Calculated properties

formula  symmetry  case  theory  theoretical smallest direct gap [eV]
Ge3Si3N8  Imm2  +1% biaxial strain in the (001) plane  PBE0@PBE  4.088